Computed values

| Crystal | Space group | Case | experiment | Functional | Result |
|---|---|---|---|---|---|
| TlNO3 | #160 | - | TlNO3 (Pnma): density = 5.55 g/cm³ (288 to 298 K) | PBEsol | density ρ 5.260 g cm⁻³; average nearest-neighbor distance 1.594 angstrom; unit-cell edge length a 5.534 angstrom; ⟨d⟩ from the Tl site to its 9 NNs 2.942 angstrom |
| La2CuZn | #25 | - | - | PBEsol | density ρ 7.314 g cm⁻³; average nearest-neighbor distance 2.985 angstrom; unit-cell edge length a 3.620 angstrom; length of lattice vector b 4.754 angstrom; lattice constant c 5.366 angstrom; ⟨d⟩ from the Zn site to its 12 NNs 3.195 angstrom |
| K4SeS3 | P3m1 | - | - | r2SCAN | density ρ 2.217 g cm⁻³; average nearest-neighbor distance 2.732 angstrom; unit-cell edge length a 5.115 angstrom; lattice constant c 10.96 angstrom; mean nearest-neighbour (NN) separation for sulfur 2.194 angstrom; mean nearest-neighbour (NN) separation for selenium 2.291 angstrom |
| WPtAl | #129 | - | - | r2SCAN | density ρ 14.79 g cm⁻³; average nearest-neighbor distance 2.723 angstrom; unit-cell edge length a 2.750 angstrom; lattice constant c 12.06 angstrom; ⟨d⟩ from the Al site to its 12 NNs 2.772 angstrom |
| Al4Sn | #87 | - | - | r2SCAN | density ρ 4.140 g cm⁻³; average nearest-neighbor distance 2.841 angstrom; unit-cell edge length a 6.602 angstrom; lattice constant c 4.171 angstrom; ⟨d⟩ from the Sn site to its 12 NNs 2.977 angstrom |
| A15 Ta3Au | Pm-3n | -1% biaxial strain in the (001) plane | - | r2SCAN | density ρ 17.62 g cm⁻³; average nearest-neighbor distance 2.662 angstrom; smallest first-neighbour distance of gold 2.886 angstrom; d_max from Au to its first coordination shell 2.919 angstrom; out-of-plane strain normal to (001) 0.585 % |
| SrCr2C2 | I4/mmm | - | - | r2SCAN | density ρ 4.931 g cm⁻³; average nearest-neighbor distance 2.243 angstrom; unit-cell edge length a 3.668 angstrom; lattice constant c 10.79 angstrom; ⟨d⟩ from the Cr site to its 4 NNs 1.999 angstrom |
| Tl3OI | Pm-3m | - | - | r2SCAN | density ρ 8.308 g cm⁻³; average nearest-neighbor distance 2.884 angstrom; unit-cell edge length a 5.326 angstrom; ⟨d⟩ from the Tl site to its 2 NNs 2.663 angstrom |
| GdSnO | C2/m | - | - | PBEsol | density ρ 7.846 g cm⁻³; average nearest-neighbor distance 2.432 angstrom; unit-cell edge length a 6.856 angstrom; length of lattice vector b 3.967 angstrom; lattice constant c 9.369 angstrom; lattice parameter β (conventional cell) 104.1 deg |
| AgAu | Pmma | - | - | r2SCAN | density ρ 14.51 g cm⁻³; average nearest-neighbor distance 2.871 angstrom; unit-cell edge length a 4.804 angstrom; length of lattice vector b 2.871 angstrom; lattice constant c 5.060 angstrom; ⟨d⟩ from the Ag site to its 12 NNs 2.911 angstrom |
| BaMg2P2O8 | #147 | - | - | r2SCAN | density ρ 3.150 g cm⁻³; average nearest-neighbor distance 1.680 angstrom; unit-cell edge length a 5.335 angstrom; lattice constant c 8.039 angstrom; ⟨d⟩ from the Ba site to its 6 NNs 2.778 angstrom |
| HfTaWMo | #47 | - | - | r2SCAN | density ρ 15.26 g cm⁻³; average nearest-neighbor distance 2.808 angstrom; unit-cell edge length a 3.258 angstrom; length of lattice vector b 4.573 angstrom; lattice constant c 4.669 angstrom; ⟨d⟩ from the Hf site to its 8 NNs 2.827 angstrom |